Computed values

BaSeSO6 (R3) (+1.6% biaxial strain in the (0001) plane) was studied in rVV10, where its strain energy equals 1.271 meV/atom and its average in-plane normal stress (+ tensile, − compressive) equals 0.556 GPa.